DFT results

crystal; space group; case; theory; remark; midgap formation energy [eV]
Al₂As₄Sr₃; C2/c; La_Sr defect, at (0, 0.1, 0.25), Wyckoff 4e, for the growth condition that minimizes the defect's E_f; r2SCAN+rVV10 with HSE06 band edges; -; 0.46
InMg₂N₄Sb; Pmn2₁; Si_Sb defect, atomic chemical potentials pinned by the products of host decomposition; r2SCAN with HSE06 band edges; -; 1.81
cubic lanthanum sesquioxide; Ia3̄; Y_La defect, at (0, 0, 0) on Wyckoff site 8a, growth optimized to form this defect; r2SCAN with HSE06 band edges; -; 0.26
AsCd₂Cl₂; P2₁/c; Hᵢ defect, under the most favorable growth conditions for the defect; r2SCAN+rVV10 with HSE06 band edges; -; 1.49
Sr3Ga4O9; P-1; interstitial O, in the growth that favours it most; r2SCAN with HSE06 band edges; further charges may be stable; 1.73
AlK3As2; P-1, triclinic; Tm substituting for K, 2i site at (0.46, 0.42, 0.31), under the growth conditions most favorable for the defect; r2SCAN+rVV10 with HSE06 band edges; further charges may be stable; 1.23
Ca₂Ge₃O₈; C2/m; Al_Ge defect, lattice site 4h, frac. coords 0 0.26 0.5, in the growth limit where the defect forms most readily; r2SCAN with HSE06 band edges; further charges may be stable; 0.99
strontium gallate (SrGa₂O₄); P2₁; Ga_Sr defect, at (0.2, 0, 0.04) on Wyckoff site 2a, growth optimized to form this defect; r2SCAN with HSE06 band edges; -; 1.33
AsCaCu; P6₃/mmc; Cuᵢ defect, under the most favorable growth conditions for the defect; r2SCAN with HSE06 band edges; -; 2.27
Ga₄HgP₄Se; R3m; P_Se defect, under the most favorable growth conditions for the defect; r2SCAN with HSE06 band edges; -; 0.38
GeS₇Sb₄; P2₁/m; V_Sb defect, at (0.85, 0.25, 0.45), Wyckoff 2e, for the growth condition that minimizes the defect's E_f; r2SCAN+rVV10 with HSE06 band edges; further charges may be stable; 1.10
CsSe₃Te; P2₁/c; V_Te defect, under the most favorable growth conditions for the defect; r2SCAN+rVV10 with HSE06 band edges; "further charges may be stable; From another starting structure this defect rearranged the whole cell, so a lower form exists, its energies are upper limits, and its levels may be wrong"; 0.49